First-principles data

LAK on r2SCAN geometries gives rutile GeO2 (P42/mnm) with Ta at 2.08% of the Ge positions and a dopant density of 7.5 × 10²⁰ /cm³ (neutral dopants arranged periodically, fixed undoped r2SCAN cell, without spin-orbit interaction) (remark: the same calculation in HSE06 missed its lab check; dopant states pin the Fermi level, so the carrier count is an estimate) an optical effective mass along c (undoped host with as many electrons in rigid bands) of 0.250 m_e and an optical effective mass perpendicular to c (undoped host with as many electrons in rigid bands) of 0.316 m_e. ωB97M-V//ωB97X-D3(BJ) gives the gas-phase ligand-exchange reaction WH2(O)F2 + BH3 → WH3(O)F + BH2F (remark: not checked against measurements) a reaction enthalpy at 298 K of -59.3 kJ/mol, a Gibbs energy of reaction at 100 °C and 1 bar of -64.3 kJ/mol, a Gibbs energy of reaction at 200 °C and 1 bar of -65.4 kJ/mol, a Gibbs energy of reaction at 300 °C and 1 bar of -66.5 kJ/mol and a Gibbs energy of reaction at 400 °C and 1 bar of -67.4 kJ/mol. ωB97M-V with measured sublimation enthalpies and rev-vdW-DF2's formation energy of the solid predicts that the reaction Co(iPr-amd)2(g) + Si2H6(g) → CoSi2(s) + 2 CH3CH(CH3)NCCH2(g) + 2 CH3CN(g) + C2H4(g) + 6 H2(g) (iPr-amd: N,N'-diisopropylacetamidinate) (remark: this method missed its lab check) has a reaction enthalpy at 298 K of 4.08 eV. r2SCAN+rVV10 gives TiO2:In,Sb (rutile, 1 In_Ti + 1 Sb_Ti in 16 f.u.) (minimum-energy configuration among those examined, no residual stress, sp. gr. P1, rutile parent-cell axes (a ≤ b)) (remark: not checked against measurements; the rutile cell can't hold a distortion that may lower it; functionals disagree on whether it's polar; undoped rutile TiO2 comes out much too soft; includes local shifts around the defects) a mean polar displacement of Ti along a of 0.000 Å, a mean polar displacement of Ti along b of 0.035 Å and a mean polar displacement of Ti along c of 0.021 Å. r2SCAN+rVV10//rev-vdW-DF2 predicts that SiH3CH3 adsorbate on Ni/Si-terminated NiSi(111) with a preadsorbed iPr-amd density of 1.3 nm⁻² (1.54 nm² cell, iPr-amd: N,N'-diisopropylacetamidinate) (remark: the same calculation in rev-vdW-DF2 missed its lab check on clean surfaces; an adsorbed state may be short-lived; the clean surface's cell may differ in width) has a change in adsorption energy from the clean surface (positive if weaker) of -0.03 eV. rev-vdW-DF2 predicts that the reaction HI* → H* + I* on Mo(110) precovered with 2.7 CH2CHCH2 per nm² (1.12 nm² cell) has a I-H distance in the transition state (breaking bond) of 1.90 Å, a magnitude of the transition state's imaginary frequency (rigid slab) of 445 cm-1, a net Bader charge on the adsorbate in the transition state of -0.33 e and a zero-point correction to the forward barrier of -0.04 eV. r2SCAN ΔSCF gives an O atom (of a hydroxyl; neighbours In at 2.12 Å (which has 5 O), In at 2.25 Å (6 O), In at 2.44 Å (6 O); H at 1.042 Å; 1.04 Å from the defect) at interstitial H (charge +1; as a hydroxyl; nearest metals In at 2.6 Å, In at 2.6 Å, In at 2.7 Å, In at 2.7 Å and In at 2.8 Å) in amorphous phase of In-Ga-Zn-O with 5:1:3 cation stoichiometry (remark: a learned potential made the glass; without the cell's charged background, about 0.2 eV higher per unit of positive charge) a core-level O 1s binding-energy shift (relative to its element's mean in the defect-free film) of 0.98 eV. HSE06 predicts that La on Al's site next to Zr on Al's site in α-Al2O3 in R-3c (charge 0, spin 1/2, about C3 symmetry, nucleus: O with 2 Al at 1.83 Å, 1 Zr at 2.13 Å and 1 La at 2.48 Å, 2.13 Å from the atom with the most spin, mean of 3 alike) has a principal ¹⁷O hyperfine value (smallest in size) of 2.53 MHz, a principal ¹⁷O hyperfine value (middle in size) of 2.89 MHz, a principal ¹⁷O hyperfine value (largest in size) of -7.98 MHz and a core-polarization part of the isotropic ¹⁷O hyperfine coupling of 1.69 MHz. r2SCAN gives an O atom (bonded to 3 Ga; 3.78 Å from the defect) at an O vacancy (charge +2; the missing O was bonded to 3 Ga; nearest metals Ga at 2.3 Å, Ga at 2.3 Å, Ga at 2.9 Å, Ga at 3.0 Å and Zn at 3.3 Å) in amorphous Ga-Zn oxide (Ga:Zn = 5:1) (remark: such values missed their lab check; a learned potential made the glass; includes a lasting rearrangement of the glass) a quadrupole coupling C_Q of ¹⁷O of 5.44 MHz and a field-gradient asymmetry η of 0.38. r2SCAN with half a core hole gives an O atom (neighbours Ga at 1.86 Å (which has 4 O), Zn at 2.06 Å (5 O), In at 2.22 Å (6 O)) in amorphous InGaZnO4 (cooled at 270 K/ps) (defect-free, quenched sample 7, 1 eV broadening, energy scale calibrated to ZnO's measured peak) (remark: such values missed their lab check; a learned potential made the glass) an onset of the O K-edge absorption (where the cross-section reaches 0.25 Mb) of 531.60 eV, a centroid of the O K-edge absorption (over 528 to 548 eV) of 538.39 eV, a peak energy of the O K-edge absorption (1st of 3 peaks) of 534.5 eV, a peak energy of the O K-edge absorption (2nd of 3 peaks) of 538.0 eV and a peak energy of the O K-edge absorption (3rd of 3 peaks) of 544.0 eV. r2SCAN-D4/SMD//B3LYP-D4 predicts that OH⁻ attack on a Ge(SiH3)(OH)2-SiH3 cluster representing SiGe with Ge–Si bond rupture in aqueous medium (extra explicit waters: 6, etchant: 1 M, mechanism: associative) (remark: this method missed its lab check) has a Gibbs energy of the reactant complex relative to the separated reactants (25 °C) of -6.2 kJ/mol, a Gibbs energy of the first transition state relative to the separated reactants (Ge-O forms and 2 H transfers, 25 °C) of 20.0 kJ/mol, a Gibbs energy of the first intermediate relative to the separated reactants (adduct, 25 °C) of 15.3 kJ/mol, a Gibbs energy of the second transition state relative to the separated reactants (Ge-Si breaks, 25 °C) of 71.8 kJ/mol, a Gibbs energy of the second intermediate relative to the separated reactants (with the bond broken and a new group on the center, 25 °C) of 60.4 kJ/mol and a Gibbs energy of the third transition state relative to the separated reactants (H transfer, 25 °C) of 58.1 kJ/mol. DD-PBE0 on HSE06 geometries predicts that a technetium-on-silicon substitution in β-silicon nitride in P63/m, #176 (charge 0, spin 1/2, about Cs symmetry, nucleus: N with 2 Si at 1.70 to 1.72 Å and 1 Tc at 1.87 Å, 1.87 Å from the atom with the most spin) has an isotropic ¹⁴N hyperfine coupling a of -2.82 MHz, an axial ¹⁴N hyperfine coupling b (A∥ = a + 2b) of -0.47 MHz, a quadrupole coupling eQVzz/h of ¹⁴N of 0.80 MHz and a net spin on the atom (in its Voronoi cell) of 0.001 electrons. ωB97M-V/SMD//B3LYP-D4 predicts that water-induced Si–H scission in the Si model cluster Si(SiH3)3-H under aqueous conditions (associative pathway in pure water, 4 extra explicit H2O) (remark: this method missed its lab check; the change with temperature is unreliable) has a Gibbs energy barrier at 80 °C (largest rise from the reactants or any minimum reached first) of 138.4 kJ/mol, a log10 of the Eyring rate per bond in s⁻¹ (80 °C, in pure water) of -7.6, a Gibbs energy barrier at 160 °C (largest rise from the reactants or any minimum reached first) of 153.8 kJ/mol and a log10 of the Eyring rate per bond in s⁻¹ (160 °C, in pure water) of -5.6. rev-vdW-DF2//r2SCAN+rVV10 predicts that the reaction N-H* + SiCl4 → N-SiCl3* + HCl (first ligand exchange) on AlN(10-10) with full NH2 coverage of the surface Al sites and full H coverage of the surface N sites (one per site) (cell cross-section 0.93 nm² parallel to the surface) (remark: r2SCAN+rVV10 missed its lab check on barriers; the saddle may be that of another motion) has an activation barrier (from the adsorbed state) of 0.49 eV, a transition-state energy (relative to the separated reactants) of -0.36 eV, a reverse barrier (from an intermediate) of 0.54 eV and an overall barrier (largest rise from any state to a later one, desorption included) of 0.74 eV. r2SCAN+rVV10 predicts that vacancy-compensated Lu-doped Pca2₁ HfO2, Lu on 6.25% of cation sites and vacancies on 1.56% of O sites ((001) thin film under +2% biaxial strain, one quasirandom Hf30Lu2O63 supercell) has a volume per cation site of 34.32 Å³, a mean polar displacement of the anions from their fluorite sites of 0.255 Å and a mean in-plane stress (positive if tensile) of 8.5 GPa. r2SCAN+rVV10 gives the band of the bend of OH bonded to Si (mixed with the wag of CH2 bonded to C and N; the higher in wavenumber of 2 such; one mode per cell) at the reacting site after the step O-H* + SiMe3(NC4H8) → O-SiMe2(NC4H8)* + CH4 on α-cristobalite SiO2(101) slab bearing 4.9 single silanols (≡Si-OH) per square nanometer of surface (cell covering 1.6 square nanometres) (remark: such values missed their lab check in r2SCAN+rVV10; the product may have lower forms) a harmonic wavenumber of 1306 cm-1. HSE06 ΔSCF on r2SCAN geometries predicts that an O atom (neighbours Ga at 1.84 Å (which has 4 O), Zn at 1.88 Å (4 O), Ga at 1.93 Å (5 O)) in amorphous In-Ga-Zn oxide (In:Ga:Zn = 1:4:1) (defect-free, quenched sample 4) (remark: not checked against measurements; a learned potential made the glass) has a core-level O 1s binding-energy shift (relative to its element's mean in the defect-free film) of -0.16 eV. RPBE on rescaled r2SCAN geometries gives a freestanding 0.7 nm thick membrane with (110) surface orientation, made of Nb (niobium) in Im-3m, #229 (thickness: 3 atomic layers, top-side adsorbate: ordered H at 6.4 atoms/nm², temperature: 300 K, transport direction: [001]) (remark: not checked against measurements) a ballistic conductance per width of 12.3 G₀/nm, a ballistic conductance per cross-sectional area of 1.34 ×10¹⁵ S/m², a ratio to the bulk's ballistic conductance per area of 0.710, a ratio to the bulk's conductivity (at the same constant relaxation time) of 0.655 and a ratio to the clean film's ballistic conductance (along the same crystal direction) of 0.782. PBE0-D3(BJ)//ωB97X-D3(BJ) predicts that the product complex of the gas-phase protolysis YCl3 + HI → YCl2I + HCl (singlet) (remark: not checked against measurements) has an enthalpy at 298 K relative to the separated reactants of -59.6 kJ/mol. rev-vdW-DF2 gives Ru(C2H5)Cp(CO)2 adsorbed on Ru(10-15) precovered with 11.8 H per nm² (1.69 nm² cell) a shortest bond from adsorbate Ru to surface Ru of 2.72 Å, a shortest bond from adsorbate C to surface Ru of 1.92 Å, a shortest bond from adsorbate O to surface Ru of 2.13 Å, a longest Ru-C bond length within the adsorbate of 2.37 Å, a longest C-C bond length within the adsorbate of 1.51 Å and a longest C-O bond length within the adsorbate of 1.23 Å. rev-vdW-DF2 gives an ordered monolayer of the phosphonic acid C12H27O3P (R-PO(OH)2 → RPO3H* + H*, R = dodecyl, H* on a surface anion) on bare tetragonal SrTiO3(001), SrO-ended (3.3 molecules per nm², 1 per cell) (remark: not checked against measurements; protons moved, so the layer isn't quite the equation's product; includes a rearrangement of the surface) a reaction energy per molecule (from the uncoated surface and the gas, negative if favourable) of -4.02 eV and a reaction energy per area (from the uncoated surface and the gas, negative if favourable) of -13.3 eV/nm². r2SCAN ΔSCF on r2SCAN+rVV10 geometries predicts that a surface Ta atom (bonded to 5 O, and to O of the adsorbate; 3.7 Å below the adsorbate-free surface's top heavy atom) beside intact adsorbed acetic acid on amorphous Ta2O5 with 4.7 OH per nm² (coverage 0.79 per nm²) (remark: its lab check passed, but had no case like this; one small patch, and a learned potential made the glass; the surface is metastable, as it has a lower form; its calibration, in a metal, may not carry over; at best metastable, as a reacted form is lower; less sure for a transition metal in a compound) has a core-level Ta 4f7/2 binding energy (from the vacuum level of the adsorbate-free surface, calibrated to one measured line) of 30.94 eV. RPBE//rev-vdW-DF2 predicts that SiH3SiHSiH3 adsorbed on the silicon-terminated (112) face of tetragonal MoSi2 already covered with 14.5 fluorine atoms per square nanometer (1.24 nm² of surface per periodic cell) (remark: the same calculation in rev-vdW-DF2 missed its lab check on clean surfaces; the surface itself rearranges; the layer rearranges into a higher form than its reference, and a lower one may exist; the layer has a lower arrangement that the search missed; may include a further rebuilding of the surface) has a formation energy (against SiH4(g) and H2(g)) of 1.93 eV and a change in adsorption energy from the clean surface (positive if weaker) of 2.20 eV. r2SCAN on HSE06 geometries predicts that the lithium–iron complex (Li_Ga–Fe_Ga) in wurtzite gallium nitride in P63mc, #186 (charge -1, spin 3, about Cs symmetry, nucleus: Ga with 4 N at 1.94 to 1.95 Å, 3.21 Å from the atom with the most spin, mean of 2 alike) (remark: a state with opposed spins is lower; not HSE06's ground state; the isotropic part lacks core polarization; in a test radical the isotropic part was over 25% off the all-electron value) has an isotropic ⁶⁹Ga hyperfine coupling a of 6.59 MHz and an axial ⁶⁹Ga hyperfine coupling b (A∥ = a + 2b) of 0.71 MHz.